formula, system, functional, remark, result
reduced-density amorphous InGaZnO4 (ρ = 5.24 g cm⁻³), "O atom (bonded to 1 Ga and 3 Zn; 3.78 Å from the defect) at interstitial H (charge +1; as a hydroxyl; nearest metals Zn at 2.5 Å, Zn at 2.6 Å, Zn at 2.6 Å, In at 2.7 Å and In at 3.2 Å)", LAK on r2SCAN geometries, such values missed their lab check; a learned potential made the glass; includes a lasting rearrangement of the glass, C_Q (e²qQ/h) of ¹⁷O 2.51 MHz
"slab model of the monoclinic ZrO2 (001) surface (P21/c, free-standing, 6 cation layers)", each face with 2 O exchanged for NH per 27 Å², r2SCAN+rVV10, not checked against measurements; sensitive to the arrangement of H; the k-mesh can miss a band edge, ionization energy averaged over both surfaces 5.54 eV; EA (average of both surfaces) 2.04 eV; calculated E_gap (counting any surface states) 3.51 eV